| formula | symmetry | method | calculated band gap [eV] |
|---|---|---|---|
| Ni8Cu3Ga4Ge4 | Amm2 | r²SCAN | 0.0 |
| monoclinic Ti<sub>2</sub>CoSe<sub>4</sub> | C2/m | r²SCAN | 0.0 |
| orthorhombic GaCoY | Pnma | r²SCAN | 0.0 |
| hexagonal InAs<sub>3</sub>O<sub>9</sub> | P-6c2 | HSE | 4.5 |